- amorphous InGaZnO4 (cooled at 270 K/ps), O atom (neighbours Zn at 1.98 Å (which has 4 O), Zn at 1.99 Å (5 O), In at 2.04 Å (4 O), Zn at 2.18 Å (4 O); 3.21 Å from the defect) at an O vacancy (charge +2; the missing O was bonded to 2 In and 1 Ga; nearest metals Ga at 1.9 Å, In at 2.4 Å, In at 2.6 Å, Ga at 3.5 Å and Ga at 3.5 Å): LAK with a full core hole on r2SCAN geometries (remark: such values missed their lab check; a learned potential made the glass) O K-edge absorption onset shift relative to the same atom without the defect -1.06 eV, defect-induced shift of the same atom's O K-edge absorption centroid -0.05 eV